DFT results

TiRh2CuAl8 (Cmmm), +3% uniaxial strain along [001], other dimensions held; PET-OMAD-S (machine-learned potential); ΔE vs. the undeformed cell: 9.592 meV atom⁻¹; applied uniaxial stress (σ > 0 for tension): 5.670 GPa